Calculations on the Sc7Ta8N16 (10-14) surface (R-3m, rhombohedral) with r²SCAN yield a γ_surf of 1.41 J m-2.
Calculations on the ordered Ta0.5Nb0.5N (0 0 1) surface (Imm2, orthorhombic) with r²SCAN yield a γ_surf of 2.98 J m-2.
With r²SCAN, we obtain for the MnPd2 (0 1 2) surface (Pnma, orthorhombic) a γ_surf of 1.70 J m-2.
With r²SCAN, we obtain for the Zr2Ti19Al39 (0 0 1) surface (Pmmm, orthorhombic) a γ_surf of 1.70 J m-2.
Calculations on the Zr8C2N (1 1 1) surface (C2/m, monoclinic) with r2SCAN+rVV10 yield a γ_surf of 2.12 J m-2.
Calculations on the Gd8AuGa7O24 (0 1 1) surface (P-1, triclinic) with r²SCAN yield a γ_surf of 1.26 J m-2.
Calculations on the DyUO4 (1 1 2) surface (I41/amd, tetragonal) with r²SCAN yield a γ_surf of 0.75 J m-2.
With r²SCAN, we obtain for the HgIn14Ge6S28 (0 0 1) surface (P1, triclinic) a γ_surf of 0.27 J m-2.
In experiments on TiO2 (rutile, P42/mnm), the mean surface energy is 2.2 J/m² (anhydrous surface). With r²SCAN, we obtain for the titanium(IV) oxide (0 0 1) surface (C2/m, monoclinic) a γ_surf of 0.46 J m-2.
With r²SCAN, we obtain for the (0001) surface of Ti2TaAu2B4 (P-3m1) a γ_surf of 0.97 J m-2.
Calculations on the NaLu2CuSe4 (10-14) surface (R3m, rhombohedral) with r2SCAN+rVV10 yield a γ_surf of 0.65 J m-2.
Calculations on the Ba12HgPt5O18 (2 -3 0) surface (P-1, triclinic) with r²SCAN yield a γ_surf of 0.65 J m-2.
Calculations on the (10-2) surface of Cs4AsCl3 (P21) with r2SCAN+rVV10 yield a γ_surf of 0.20 J m-2.
With r2SCAN+rVV10, we obtain for the BiIn2O3F3 (2 0 1) surface (Pnma, orthorhombic) a γ_surf of 0.92 J m-2.
With r²SCAN, we obtain for the (001) surface of Ti3Ga2N2 (I4/mmm) a γ_surf of 0.72 J m-2.
Calculations on the (10-14) surface of CuBi2Sb2 (R-3m) with r2SCAN+D4 yield a γ_surf of 0.46 J m-2.